Computed values

[r²SCAN+rVV10] potassium uranium vanadium selenide (K2U2VSe6) (space group C2/m): volume = 29.5 Å³/atom
[r2SCAN] intermetallic Co2Ni5Pt2 (space group C2/m): sizes of spin moments (with spin-orbit coupling, Co) = 2.09 μB, sizes of spin moments (with spin-orbit coupling, Ni) = 0.83 μB, sizes of spin moments (with spin-orbit coupling, Pt) = 0.32 μB, net spin moment (with spin-orbit coupling) = 8.35 μB per formula unit